{"compound": "Li3Ta2NbO9", "space_group": "Cmmm, orthorhombic", "method": "DFT (PBEsol)", "remark": "doubtful", "hole mass (harmonic mean over directions) [m_e]": 1.650}
{"compound": "CuAgTe4O10", "space_group": "P-1, triclinic", "method": "r²SCAN+D3(BJ)", "remark": "without LO-TO splitting", "highest zone-center phonon frequency [cm⁻¹]": 774}
{"compound": "Au4In2SnBi3Sb2", "space_group": "I-42m, tetragonal", "method": "DFT-LDA", "remark": "doubtful: it includes the strain energy of another functional's geometry", "formation energy [eV per atom]": -0.05}
{"compound": "LiMgInO3", "space_group": "Imm2, orthorhombic", "method": "HSE06 hybrid DFT", "volume [Å³ per atom]": 10.2}
{"compound": "Ta3NbW4", "space_group": "Cmmm, orthorhombic", "method": "r2SCAN meta-GGA", "electron-phonon coupling constant λ": 0.479, "electrons' mean free path at 300 K [nm]": 10.57}
{"compound": "AuAg", "space_group": "Fd-3m, cubic", "method": "r2SCAN meta-GGA", "remark": "doubtful", "density of states within about 0.2 eV of the Fermi level [states/eV per atom]": 0.286}
{"compound": "Sn3PtS6Se2", "space_group": "P3m1, trigonal", "method": "PET-OMat-S+D3(BJ) (machine-learned potential)", "lowest optical phonon at the zone centre (negative if imaginary) [cm⁻¹]": 17.98}
{"compound": "SrMg6In2", "space_group": "P4/mmm, tetragonal", "method": "DFT (PBEsol)", "density [g/cm³]": 3.368, "mean distance to the nearest neighbour [Å]": 3.013}
{"compound": "PbZn3STe3", "space_group": "R3m, rhombohedral", "system": "with the lattice vectors of HgZn3STe3", "method": "HISS", "calculated smallest direct gap [eV]": 1.625}
{"compound": "RbKZnSn", "space_group": "P21/m", "method": "CHGNet 0.3.0+D3(BJ) (machine-learned potential)", "remark": "doubtful: it relaxed to a cell whose proportions differ from the given one's by over 8%; without LO-TO splitting", "highest zone-center phonon frequency [cm⁻¹]": 171}
{"compound": "YHfInGa", "space_group": "F-43m, cubic", "method": "r²SCAN+D3(BJ)", "density of states within about 0.2 eV of the Fermi level [states/eV per atom]": 0.901, "mean Fermi velocity [10⁵ m/s]": 3.976}
{"compound": "CsPbBr3", "space_group": "R-3c, rhombohedral", "system": "biaxially strained by -3% in the (0001) plane", "method": "evGW0@r²SCAN", "calculated band gap [eV]": 3.12}
{"compound": "NbAuAl2", "space_group": "P4/mmm, tetragonal", "method": "HSE06 hybrid DFT", "volume [Å³ per atom]": 16.3}
{"compound": "Bi2OSe2", "space_group": "Cmc21, orthorhombic", "method": "mBEEF", "formation energy [eV per atom]": -0.58}
{"compound": "KCO2H", "space_group": "Cmcm, orthorhombic", "method": "r2SCAN meta-GGA", "volume [Å³ per atom]": 13.7}
{"compound": "AgInAt4", "space_group": "I-4, tetragonal", "method": "r2SCAN meta-GGA", "formation energy [eV per atom]": -0.67}
{"compound": "La4N2O3", "space_group": "C2/m", "method": "r²SCAN+D3(BJ)-ATM", "mean electron effective mass [electron masses]": 1.02}
{"compound": "body-centered cubic W", "method": "DFT (PBEsol)", "electron-phonon coupling constant λ": 0.300, "electrons' mean free path at 300 K [nm]": 17.25, "expt.": "electron–phonon coupling constant = 0.28 (bulk value)"}
{"compound": "Y2PtAg", "space_group": "P4/mmm, tetragonal", "method": "r2SCAN meta-GGA", "lattice constant a [Å]": 3.550, "lattice constant c [Å]": 7.112, "density [g/cm³]": 8.906, "mean distance to the nearest neighbour [Å]": 3.049}
{"compound": "Mg2STe", "space_group": "R3m, rhombohedral", "method": "PET-OMAD-S (machine-learned potential)", "volume [Å³ per atom]": 27.5}
{"compound": "In2Ge2Te7", "space_group": "Fd-3m, cubic", "method": "MACE-MPA-0 (machine-learned potential)", "remark": "without LO-TO splitting", "highest zone-center phonon frequency [cm⁻¹]": 127}
{"compound": "Ni2CuIn", "space_group": "P4/mmm", "method": "HSE12s", "bulk modulus [GPa]": 141}
{"compound": "LaAg4Al2", "space_group": "I4/mmm, tetragonal", "method": "HSE06 hybrid DFT", "volume [Å³ per atom]": 19.5}
{"compound": "RbInO2", "space_group": "R-3m, rhombohedral", "method": "DFT-LDA", "volume [Å³ per atom]": 14.9}
{"compound": "In4GaP3Bi2", "space_group": "Imm2, orthorhombic", "method": "DFT (PBEsol)", "calculated band gap [eV]": 0.00}
{"compound": "Rh10SnPb", "space_group": "C2/m", "method": "BLYP", "density of states within about 0.4 eV of the Fermi level [states/eV per atom]": 1.490}
{"compound": "O1-NiO2", "space_group": "P-3m1, trigonal", "system": "+0.8% uniaxial deformation along [1-100]", "method": "vdW-DF2", "remark": "doubtful: it relaxed to a cell whose proportions differ from the given one's by over 8%", "volume [Å³ per atom]": 10.7}
{"compound": "Pd2Te2SeS", "space_group": "Pm, monoclinic", "method": "HSE06 hybrid DFT", "density of states within about 0.2 eV of the Fermi level [states/eV per atom]": 0.290}
{"compound": "Ti2Pt2GeSi", "space_group": "P-4m2, tetragonal", "system": "biaxially strained by +1.2% in the (001) plane", "method": "mTASK", "calculated band gap [eV]": 1.33}
{"compound": "B4NAs2Sb", "space_group": "I-42m, tetragonal", "system": "at 0.5 GPa", "method": "HSE06 hybrid DFT", "calculated smallest direct gap [eV]": 2.217}
{"compound": "Mg2Ga2O5", "space_group": "R3m, rhombohedral", "method": "DFT (PBEsol)", "shear modulus (Hill average) [GPa]": 45.51, "Young's modulus (Hill average) [GPa]": 124.6, "elastic constant C11 [GPa]": 226.8, "elastic constant C12 [GPa]": 161.6, "elastic constant C13 [GPa]": 99.54}
{"compound": "Tl2CdZnF6", "space_group": "Fm-3m, cubic", "system": "with the lattice vectors of Cs2CdZnF6", "method": "HSE06 hybrid DFT", "lowest optical phonon at the zone centre (negative if imaginary) [cm⁻¹]": 26.61}